Within RPBE ΔSCF on r²SCAN+rVV10 geometries, a surface Mo atom (bonded to O and 10 Mo, and to F of the adsorbate; 1.2 Å below the adsorbate-free surface's top heavy atom; one of 2 alike) beside reacted SiF4 (split into F3Si (on O) and F (on Mo)) on O(2×1)/Mo(110) with threefold-hollow adsorption at θ_O = 0.5 (θ = 0.89 nm⁻²) (remark: its lab check passed, but had no case like this; other products may be lower) is found to have a Mo 3d5/2 binding energy (referenced to the Fermi level, calibrated to one measured line) of 228.04 eV and a Mo 3d5/2 BE shift from the substrate signal of 0.14 eV.